Simulation summary

VMoC (No. 12)
functional: r2SCAN meta-GGA
formation energy from the elements: -0.31 eV atom⁻¹

Pd7Se4 (No. 18)
functional: r2SCAN meta-GGA
formation energy from the elements: -0.30 eV atom⁻¹